Crystal & Space group & Theory & Remark & Bulk modulus [GPa] \\
\hline
LaAl2Sb & P4/mmm & MACE-MPA-0 (machine-learned potential) & - & 60 \\
Al2SSe2 & C2/m & DFT (PBEsol) & - & 52 \\
HfTi2Ir9 & P-3m1 & r2SCAN meta-GGA & - & 315 \\
Rb3At2IBr3Cl3 & Cm & PET-MAD-S 1.6+D3(BJ) (machine-learned potential) & - & 14 \\
ZrCuPdAl & F-43m & DFT (PBEsol) & - & 154 \\
Sn3S2Se2Te2 & P3m1 & rVV10 & - & 31 \\
Sc4LiCu & Cmmm & PET-OMat-S (machine-learned potential) & - & 54 \\
MgNi2Al & P4/mmm & MACE-MPA-0 (machine-learned potential) & - & 112 \\
HfAu2Zn & P4/mmm & MACE-MPA-0 (machine-learned potential) & - & 117 \\
Cd2HgZnTe4 & Pm & Stillinger-Weber (force field) & - & 45 \\
TaRuN & P4/nmm & PET-OMAD-S (machine-learned potential) & - & 302 \\
AuIn2 & Fm-3m & DFT (PBEsol) & - & 69 \\
RbKCd2Sb2 & P-3m1 & PET-OMAD-S (machine-learned potential) & - & 23 \\
Li2HgI4 & P-42m & PET-OMAD-S (machine-learned potential) & - & 11 \\
Mg2Cd2SeTe3 & Fmm2 & PET-OMAD-S (machine-learned potential) & - & 39 \\
Hf2Zr4Ga3N3 & P1 & DFT (PBEsol) & - & 158 \\
Zr2WTiSi4 & Pm & DFT (PBEsol) & - & 171 \\
CdHgZn2Te4 & Cm & B3LYP & - & 38 \\
Na2ScInBr6 & R3 & DFT (PBEsol) & - & 18 \\
NbIrPb & F-43m & r2SCAN meta-GGA & - & 173 \\
Hf2InN & P63/mmc & DFT (PBEsol) & - & 157 \\
Sn2GeSeS2 & Cm & PET-MAD-S 1.6 (machine-learned potential) & doubtful: it relaxed to a cell whose proportions differ from the given one's by over 8% & 28 \\
MgHgO2 & R-3m & SG4 & - & 103 \\
Ca2HfZrN4 & P2/m & PET-OMat-S (machine-learned potential) & - & 161 \\